Computed values

Crystal & Symmetry & System & Theory & Remark & Result \\
\hline
Ga6N3P2As & #21 & Hg at the Ga position (site 2 of 2), 8.33% Hg doping & r2SCAN & - & lattice constant a 5.095 Å; unit cell dimension b 14.90 Å; lattice parameter c 5.049 Å; ⟨d⟩ from the doped site to its 2 NNs 2.263 Å; change in average atomic volume 2.438 % \\
BaRh6Si4 & P-6m2 & - & optB88-vdW & - & density of states within about 0.4 eV of the Fermi energy 0.383 states/eV per atom \\
Ta-Ni compound TaNi3 & #194 & Mo at the Ta position, 1 in every 6 substituted & HSE06 & - & density of states within about 0.4 eV of the Fermi energy 0.307 states/eV per atom \\
LiC2HO2(010) & #2 & film thickness 9.4 Å & PBEsol & - & specific surface energy 0.29 J/m2 \\
CuN3C3H4Cl & P-1 & neutral Cu-on-C antisite (site 1 of 3), 24-atom cell & rVV10 & - & maximum host-atom displacement 1.429 Å \\
Pd2AgSn2 & P-3m1 & (10-10) surface, 7.8 Å film & PBEsol & - & specific surface energy 1.29 J/m2 \\
lead tin sulfide PbSn4S5 & #79 & neutral S antisite on the Sn site, 30-atom simulation cell & HISS & doubtful: the cells may differ in a second way, such as a distortion that only some of them made, so their differences needn't come from the stated change & calculated largest energy gap near the Fermi level 0.771 eV; calculated E_LUMO − E_HOMO 0.771 eV \\
potassium copper hydride KCuH2 & #12 & neutral H monovacancy (site 1 of 2), 32-atom simulation cell & r2SCAN & - & total magnetization of the cell 1 Bohr magnetons; highest spin moment of any atom 0.027 Bohr magnetons \\